monoclinic C$_{10}$H$_{15}$Br$_2$Cl$_3$O (P2$_1$) | r²SCAN+rVV10 | rate of change of the band gap with pressure -65.1 meV/GPa | calculated dE_g/d ln V 0.75 eV | calculated direct-gap volume deformation potential a$_V$ 0.46 eV | bulk modulus −V(∂P/∂V) 11.5 GPa
vacancy-ordered double perovskite Cs$_2$TeCl$_6$ (Fm$\bar{3}$m) | r²SCAN+rVV10 | rate of change of the band gap with pressure -121 meV/GPa | calculated dE_g/d ln V 1.90 eV | calculated direct-gap volume deformation potential a$_V$ 1.16 eV | bulk modulus −V(∂P/∂V) 15.8 GPa
orthorhombic LaMnGaO$_5$ (Pbam) | r²SCAN+U | rate of change of the band gap with pressure 23.0 meV/GPa | calculated dE_g/d ln V -4.07 eV | calculated direct-gap volume deformation potential a$_V$ -3.91 eV | slope of ln(magnetic moment) vs. ln(volume) 0.49 | bulk modulus −V(∂P/∂V) 177 GPa
tetragonal Sr$_3$SnSe$_4$ (P4/mmm) | r²SCAN+rVV10 | rate of change of the band gap with pressure -49.8 meV/GPa | calculated dE_g/d ln V 2.42 eV | calculated direct-gap volume deformation potential a$_V$ 2.37 eV | bulk modulus −V(∂P/∂V) 48.6 GPa
monoclinic BiTiWO$_6$ (C2) | r²SCAN+U | rate of change of the band gap with pressure -5.7 meV/GPa | calculated dE_g/d ln V 0.76 eV | calculated direct-gap volume deformation potential a$_V$ 0.32 eV | slope of ln(magnetic moment) vs. ln(volume) 0.13 | bulk modulus −V(∂P/∂V) 133 GPa
rhombohedral CdIn$_4$P$_4$S (R3m) | r²SCAN+rVV10 | rate of change of the band gap with pressure 65.6 meV/GPa | calculated dE_g/d ln V -4.51 eV | calculated direct-gap volume deformation potential a$_V$ -4.51 eV | bulk modulus −V(∂P/∂V) 68.8 GPa
orthorhombic BaYAuTeSe$_2$ (Cmcm) | r²SCAN+rVV10 | rate of change of the band gap with pressure 4.9 meV/GPa | calculated dE_g/d ln V -0.21 eV | calculated direct-gap volume deformation potential a$_V$ -0.65 eV | bulk modulus −V(∂P/∂V) 42.8 GPa
BaGd2O4 (Fd-3m) | DFT-r2SCAN | rate of change of the band gap with pressure 18.7 meV/GPa | calculated dE_g/d ln V -2.01 eV | slope of ln(magnetic moment) vs. ln(volume) 0.02 | bulk modulus −V(∂P/∂V) 107 GPa
V4O3F9 (P1) | r²SCAN+U | rate of change of the band gap with pressure -24.7 meV/GPa | calculated dE_g/d ln V 0.59 eV | calculated direct-gap volume deformation potential a$_V$ 0.66 eV | slope of ln(magnetic moment) vs. ln(volume) 0.04 | bulk modulus −V(∂P/∂V) 24.0 GPa
orthorhombic Na$_2$Li$_2$B$_2$O$_5$ (Cmcm) | DFT-r2SCAN | rate of change of the band gap with pressure 80.8 meV/GPa | calculated dE_g/d ln V -5.68 eV | calculated direct-gap volume deformation potential a$_V$ -5.68 eV | bulk modulus −V(∂P/∂V) 70.4 GPa
monoclinic ZnIn$_2$F$_4$ (P2$_1$/m) | r²SCAN+rVV10 | rate of change of the band gap with pressure -386 meV/GPa | calculated dE_g/d ln V 7.52 eV | calculated direct-gap volume deformation potential a$_V$ 6.32 eV | bulk modulus −V(∂P/∂V) 19.5 GPa
trigonal ScSiTe$_3$ (P$\bar{3}$1m) | r²SCAN+rVV10 | rate of change of the band gap with pressure -82.0 meV/GPa | calculated dE_g/d ln V 1.86 eV | calculated direct-gap volume deformation potential a$_V$ 1.15 eV | bulk modulus −V(∂P/∂V) 22.7 GPa
LiSbO3 (Pnna) | DFT-r2SCAN | rate of change of the band gap with pressure 57.8 meV/GPa | calculated dE_g/d ln V -6.37 eV | calculated direct-gap volume deformation potential a$_V$ -6.37 eV | bulk modulus −V(∂P/∂V) 110 GPa
CuCrP2S6 (P21/c) | r²SCAN+rVV10 | rate of change of the band gap with pressure 34.3 meV/GPa | calculated dE_g/d ln V -1.02 eV | calculated direct-gap volume deformation potential a$_V$ -0.89 eV | slope of ln(magnetic moment) vs. ln(volume) 0.17 | bulk modulus −V(∂P/∂V) 29.8 GPa
Ba4LaTiNb3O15 (P3m1) | DFT-r2SCAN | rate of change of the band gap with pressure 14.0 meV/GPa | calculated dE_g/d ln V -1.83 eV | calculated direct-gap volume deformation potential a$_V$ -1.73 eV | bulk modulus −V(∂P/∂V) 131 GPa
monoclinic C$_6$N$_2$Se$_2$S$_2$Cl$_2$ (P2$_1$/c) | r²SCAN+rVV10 | rate of change of the band gap with pressure -60.5 meV/GPa | calculated dE_g/d ln V 1.12 eV | calculated direct-gap volume deformation potential a$_V$ 1.60 eV | bulk modulus −V(∂P/∂V) 18.6 GPa